Simulation summary

| Compound | Case | Functional | DOS within ~0.2 eV of E$_F$ [states/eV per atom] | avg. Fermi velocity v$_F$ [10⁵ m/s] | Energy difference ΔE with respect to the unstrained lattice [meV per atom] | Mean in-plane stress (negative in compression) [GPa] |
|---|---|---|---|---|---|---|
| ruthenium | +2.25% equibiaxial strain in (10-10) | DFT (PBEsol) | 0.843 | 6.312 | 29.67 | 14.87 |